polar orthorhombic (Pca21) ZrO2 with Nd on 6.25% of the cation sites and compensating vacancies on 1.56% of the O sites, (001) film at +2% biaxial strain, one quasi-random Zr30Nd2O63 cell, uniform polarization reversal through the tetragonal structure by r2SCAN+rVV10 (remark: not checked against measurements; the tetragonal structure is distorted) => energy of the reversed state relative to the start, with the dopants left in place 25.8 meV per formula unit, spontaneous polarization (half the charge switched along c) 39.2 μC/cm²
(Sr, Ti)-codoped w-GaN with Sr on 25% and Ti on 25% of cation sites, fully relaxed, single Ga24Sr12Ti12N48 SQS by HSE (remark: not checked against measurements) => static permittivity perpendicular to c (at fixed strain) 12.68, static permittivity along c (at fixed strain) 14.89
a-Ga-Zn-O (cation ratio Ga:Zn = 1:5), O atom (bonded to 4 Zn at 1.97 to 1.98 Å), non-defective cell, melt-quench realization 7 by r²SCAN (remark: such values missed their lab check; a learned potential made the glass) => quadrupole coupling C_Q of ¹⁷O -1.79 MHz, field-gradient asymmetry η 0.30
non-crystalline In–Ga–Zn oxide with [In]:[Ga]:[Zn] = 1:4:1, Ga atom (with a share of the trapped electrons; neighbours O at 1.87, 1.93 and 2.01 Å; nearest metal In at 2.56 Å; 3.28 Å from the defect) at interstitial H (charge -1; as a hydroxyl; nearest metals In at 2.4 Å, Ga at 2.5 Å, Ga at 2.7 Å, In at 2.8 Å and In at 2.8 Å) by HSE06 on r2SCAN geometries (remark: such values missed their lab check; a learned potential made the glass; metals trap two of the electrons, and in HSE06 such forms are almost never as stable as charge +1; includes a lasting rearrangement of the glass) => quadrupole coupling C_Q of ⁷¹Ga -31.5 MHz, field-gradient asymmetry η 0.10
AlHCl adsorbed on Al-terminated D023-ZrAl3(110) by rev-vdW-DF2 (remark: this method missed its lab check) => formation energy (against Al(s) and HCl(g)) -1.86 eV
non-crystalline In–Ga–Zn oxide with [In]:[Ga]:[Zn] = 2:1:3, O atom (neighbours Zn at 1.94 Å (which has 4 O), Ga at 2.01 Å (5 O), Zn at 2.12 Å (4 O), In at 2.33 Å (6 O); 3.14 Å from the defect) at an O vacancy (charge +2; the missing O was bonded to 2 Ga and 2 Zn; nearest metals Ga at 1.9 Å, Zn at 2.4 Å, Ga at 2.4 Å, Zn at 2.5 Å and Zn at 3.6 Å), broadening of 1 eV, energy axis shifted so the ZnO peak matches experiment by LAK with a full core hole on r2SCAN geometries (remark: such values missed their lab check; a learned potential made the glass; includes a lasting rearrangement of the glass) => onset of the O K-edge absorption (where the cross-section reaches 0.25 Mb) 531.73 eV, centroid of the O K-edge absorption (over 528 to 548 eV) 538.23 eV, peak energy of the O K-edge absorption (1st of 4 peaks) 533.3 eV, peak energy of the O K-edge absorption (2nd of 4 peaks) 535.9 eV, peak energy of the O K-edge absorption (3rd of 4 peaks) 538.8 eV, peak energy of the O K-edge absorption (4th of 4 peaks) 544.3 eV
reaction Ni(tmeda)(C2H5)Cl* → Ni(tmeda)(C2H4)Cl* + H* on Ni(111), tmeda: tetramethylethylenediamine by rev-vdW-DF2 => C-H distance in the transition state (breaking bond) 1.50 Å, magnitude of the transition state's imaginary frequency (rigid slab) 865 cm-1, net Bader charge on the adsorbate in the transition state -0.33 e, zero-point correction to the forward barrier -0.16 eV
Nb segregated at the Σ5 (210)[001] symmetric tilt grain boundary in fcc Rh, area per solute atom of 0.81 nm² by RPBE (remark: only its sign in r2SCAN was checked against measurements) => Rice-Wang change in the work of separation per solute atom (negative if embrittling) (solute at its most stable site on either fracture surface) -0.19 eV
amorphous Ga-Zn oxide (Ga:Zn = 1:2), Ga atom (bonded to 4 O; 3.33 Å from the defect) at an O vacancy (charge +2; the missing O was bonded to 1 Ga and 2 Zn; nearest metals Zn at 1.7 Å, Ga at 2.6 Å, Zn at 3.1 Å, Zn at 3.2 Å and Ga at 3.3 Å) by HSE06 on r2SCAN geometries (remark: such values missed their lab check; a learned potential made the glass) => quadrupole coupling C_Q of ⁷¹Ga 19.1 MHz
rhenium in place of an tantalum atom in amorphous Ta4N, mean of the per-site values by RPBE on r2SCAN geometries (remark: not checked against measurements; a learned potential made the glass) => substitution energy (against bulk Re and bulk Ta) 0.32 eV
single V adatom on uncoated TiN(100) by r2SCAN+rVV10 (remark: the program warned about an electronic state) => distance to the nearest N atom (at its lowest site) 1.92 Å, height above the clean surface's outermost atom (at its lowest site) 1.86 Å, Bader charge (at its lowest site) 0.16 e, magnitude of its Hirshfeld spin moment (at its lowest site) 2.92 μB
BAs (F-43m), O on As's site at the As core of the 30° Shockley partial, Burgers vector 1/6⟨112⟩, line along ⟨110⟩, glide plane (111), core structure: glide set, with its core atoms paired along the line, one defect per 13.5 Å of line by r²SCAN (remark: this method missed its lab check in Si; includes the potential of a charged line, which depends on the cell) => binding energy to the dislocation (positive if they attract, Fermi level 0.11 eV above the valence band) 2.06 eV, binding energy to the dislocation (positive if they attract, Fermi level 0.7 eV above the valence band) 2.63 eV
free-standing (001) slab of polar orthorhombic (Pca21) ZrO2 with 6 cation layers, c-axis polarization, (1×2) surface cell, passivated with 2 OH⁻ at the positive polar face and 2 H⁺ at the negative polar face, 1 Y on Zr sites plus 1 H interstitials in a 53 Å² cell, dopants in the top cation layer at the positive polar face by r2SCAN+rVV10 (remark: not checked against measurements; includes a lasting rearrangement of the host) => mean effective coordination number of Y 4.8, mean bond length of Y 2.234 Å, mean Bader charge of Y 2.25 e, shortest distance from Y to H 4.78 Å, mean change in the bond vectors far from the dopants 0.01 Å
free-standing (011) slab of polar orthorhombic (Pca21) Hf0.5Zr0.5O2 with 8 cation layers, polar axis along c, alternating Hf and Zr planes, 1 NH2⁻ adsorbed on the positive surface and 1 H⁺ on the negative surface per 37 Å² cell by one-shot HSE06 on r2SCAN+rVV10 orbitals and geometries (remark: not checked against measurements; the bare film is only metastable) => energy change from the bare film (per pair of charges put on the faces, taking up NH3, negative if favorable) -1.963 eV
4H-SiC, substitutional Be impurity at the C site (Be_C), 4H polytype, charge -1, C1 but nearly C3v symmetry, local vibrational mode: the only one, in a phonon gap by r²SCAN => share of the mode's kinetic energy (on the defect's Be) 0.20, share of the mode's kinetic energy (on a nearby C, the highest in share of 3 such) 0.12, share of the mode's kinetic energy (on a Si 2.00 Å from the defect's Be) 0.09, share of the mode's kinetic energy (on a nearby C, the 2nd highest in share of 3 such) 0.09, share of the mode's kinetic energy (on a Si 2.01 Å from the defect's Be) 0.07, share of the mode's kinetic energy (on a nearby C, the 3rd highest in share of 3 such) 0.07
the reaction Hf(NH2)(Cp)* → Hf(NH2)* + (Cp)* on Hf/N-terminated HfN(100) by rev-vdW-DF2 (remark: the saddle has no imaginary mode on a rigid slab; close to its periodic image, so may depend on the cell's size; DFT didn't follow the whole path) => Hf-C distance in the transition state (breaking bond) 5.09 Å, net Bader charge on the adsorbate in the transition state -0.68 e, zero-point correction to the forward barrier -0.05 eV
monoclinic HfO2, pair made of interstitial F and a substitutional La impurity at the Hf site (F_i–La_Hf), charge -2, atom: O with 2 Hf at 2.00 to 2.09 Å, 1 La at 2.35 Å, 1 F at 2.38 Å and 1 O at 2.39 Å, 2.3 Å from the defect by HSE06 ΔSCF on r2SCAN geometries (remark: such values missed their lab check) => core-level O 1s binding-energy shift (relative to the same site in the perfect crystal) -1.14 eV, core-level O 1s binding-energy shift (relative to the mean over O's sites in the perfect crystal) -1.40 eV
corundum (Al2O3), pair made of a substitutional Hf impurity at the Al site and a substitutional Ca impurity at the Al site (Hf_Al–Ca_Al), charge -1, spin 1/2, about C3 symmetry, nucleus: Al with 6 O at 1.81 to 2.01 Å, 2.9 Å from the atom with the most spin, mean of 3 alike by r2SCAN on HSE06 geometries => quadrupole coupling eQVzz/h of ²⁷Al 4.44 MHz, net spin on the atom (in its Voronoi cell) 0.003 electrons
3C-SiC (F-43m) containing 1.5×10²¹ cm⁻³ of substitutional Zn_C (3.12% of the C sublattice), periodically doped with neutral impurities, r2SCAN cell parameters from before doping, excluding SOC by HSE06 on r2SCAN geometries (remark: not checked against measurements; the valence band edge is ill-defined) => calculated mean energy of the lowest majority-spin impurity band in the gap (above the valence band edge) 0.87 eV, calculated bottom of the lowest majority-spin impurity band in the gap (above the valence band edge) 0.85 eV, calculated top of the lowest majority-spin impurity band in the gap (above the valence band edge) 1.51 eV, filling of the lowest majority-spin impurity band in the gap 100 %, share on Zn of the lowest majority-spin impurity band in the gap 29 %, share on Zn's neighbors of the lowest majority-spin impurity band in the gap 31 %
(01-12) face of α-AlF3 after addition of one AlF3 formula unit, ligand transfer F* + NbCl5 → Cl* + NbFCl4, which hands Cl to the added Al atom (originally bonded to 5 F), 1.92 nm^2 surface supercell by rev-vdW-DF2//r2SCAN+rVV10 (remark: not checked against measurements) => energy of the most strongly bound state found (relative to the separated reactants) -1.51 eV, reaction energy (from the most strongly bound state found to the separated products) 1.60 eV
second reaction intermediate of Si-O bond breaking in the wet etching of SiO2 by aqueous HF2⁻ (cluster model SiF3-OSi(OH)3), 4 further explicit waters, etchant at 1 mol/L, associative path; at this point: adduct by ωB97M-V/SMD//B3LYP-D4 => Si-O Wiberg bond order (bond to the leaving group) 0.55, intrinsic atomic orbital charge on the central Si 1.98 e, intrinsic atomic orbital charge on the leaving O -1.04 e
bare Mo(110), band of the W-F stretch of F bonded to Mo and W (2 modes per cell) at the reacting site before the step WF5* → WF4* + F* (earlier: WF6 dissociates at its bond to F), 1.1 nm² cell by GGA-PBEsol => mean length of the stretching bonds 1.981 Å
adsorbate-free InAs(110), reaction Ga(C2H5)3(g) → Ga(C2H5)2* + C2H5* (dissociative adsorption; Ga(C2H5)2 goes to the As atom and C2H5 to the In atom) at two bonded surface atoms (bare In and bare As), periodic surface cell, 1.57 nm² by HSE06-D3(BJ)//r2SCAN+rVV10 (remark: not checked against measurements) => adsorption energy before reaction (negative if bound) -1.54 eV, reaction energy (from the separated reactants to the product) -1.64 eV
aqueous cleavage of the Si-O bond of Si(NH2)(OH)2-OSiH3 (a cluster model of silicon oxynitride) by HO2⁻ (keeping its O-O bond), 3 additional explicit water molecules, 1 M etchant, associative mechanism by ωB97M-V/C-PCM//B3LYP-D4 (remark: this method missed its lab check) => Gibbs energy barrier at 25 °C (largest rise from the reactants or any minimum reached first) 46.9 kJ/mol, log10 of the Eyring rate per bond in s⁻¹ (25 °C, 1 mol/L of etchant) 4.6
β-Si3N4(0001) with surface densities of 6.0 nm⁻² for NH2 and 6.0 nm⁻² for NH, band of the N-H stretch of weakly hydrogen-bonded NH bonded to two Si (one mode per cell) at the reacting site after the step N-H* + MoCl5 → N-MoCl4* + HCl, supercell cross-section 1.5 nm² by GGA-PBEsol (remark: such values missed their lab check in r2SCAN+rVV10; other bonds also changed, which the equation doesn't show; the product may have lower forms) => harmonic wavenumber 3367 cm-1
IrO(CH2CHCH2)(ads) → Ir(CH2CHCH2)(ads) + O(ads) on the Ir(100) surface by harmonic transition-state theory on RPBE//rev-vdW-DF2 => log10 of the forward rate constant in s⁻¹ (200 °C) 6.2, log10 of the forward rate constant in s⁻¹ (300 °C) 7.4, log10 of the forward rate constant in s⁻¹ (400 °C) 8.2, log10 of the backward rate constant in s⁻¹ (300 °C, per site at unit coverages) 7.0
a-In-Ga-O (cation ratio In:Ga = 1:2), O atom (neighbours Ga at 1.83 Å (which has 5 O), Ga at 1.86 Å (5 O), In at 2.17 Å (6 O)), quenched sample no. 6, free of defects, convolved with a 1 eV broadening function, energies calibrated on the observed peak of ZnO by r2SCAN with half a core hole (remark: not checked against measurements; a learned potential made the glass) => peak cross-section of the O K-edge absorption (1st of 2 peaks) 0.89 Mb, peak cross-section of the O K-edge absorption (2nd of 2 peaks) 1.09 Mb
amorphous In2O3, In atom (bonded to 5 O; to 6 O without the defect; 2.47 Å from the defect) at an O vacancy holding one H (charge +1; as H on metal; the missing O was bonded to 4 In; nearest metals In at 2.3 Å, In at 2.4 Å, In at 2.5 Å, In at 2.6 Å and In at 3.5 Å) by r²SCAN (remark: not checked against measurements; a learned potential made the glass; without the cell's charged background, about 0.2 eV higher per unit of positive charge; with the core hole its sign may differ) => initial-state In 1s binding-energy shift (relative to its element's mean in the defect-free film) 0.12 eV, initial-state In 1s binding-energy shift (relative to the same atom without the defect) 0.49 eV
ordered Mg0.125Zn0.875Se (F-43m), interstitial K (K_i), ordered alloy, chemical potentials referenced to the elemental phases by r2SCAN with HSE06 band edges (remark: a lower state may be missing; not checked against measurements) => formation energy with Fermi level in mid gap 1.07 eV, most stable charge with Fermi level in mid gap 1 e
clean W(110) surface after uptake of 3.5 Br atoms/nm², reaction 1/2 Br2(g) → Br(surface), 0.85 nm^2 surface supercell by rev-vdW-DF2//r2SCAN+rVV10 (remark: r2SCAN+rVV10 missed its lab check) => mean reaction energy (from zero up to this coverage) -2.64 eV, mean reaction energy (from 1.2 per nm² up to this coverage) -2.64 eV
the reaction Ru(EtCp)(dmpd)* → Ru(dmpd)* + (EtCp)* on Ru(10-15) precovered with 5.9 NH per nm², 1.69 nm² cell, dmpd: 2,4-dimethylpentadienyl by RPBE//rev-vdW-DF2 (remark: the barrier may be far too high, as the path may not begin at the reactant's lowest pose; the saddle has no imaginary mode on a rigid slab; the layer rearranges into a higher form than its reference, and a lower one may exist; the search may have missed a lower arrangement of the layer) => energy of the transition state relative to the gas-phase reactant 1.76 eV
cubic Y2O3, pair made of a substitutional Zr impurity at the Y site and a substitutional Si impurity at the Y site (Zr_Y–Si_Y), charge +1, spin 1/2, on the Y site with 6 O at a mean 2.28 Å and the Y site with 6 O at a mean 2.28 Å, about C1 symmetry, nucleus: O with 1 Zr at 2.14 Å and 3 Y at 2.29 to 2.36 Å, 2.14 Å from the atom with the most spin by DD-PBE0 on HSE06 geometries (remark: this charge is never the stable one) => isotropic ¹⁷O hyperfine coupling a -9.62 MHz, axial ¹⁷O hyperfine coupling b (A∥ = a + 2b) -2.63 MHz, quadrupole coupling eQVzz/h of ¹⁷O -1.17 MHz, net spin on the atom (in its Voronoi cell) 0.022 electrons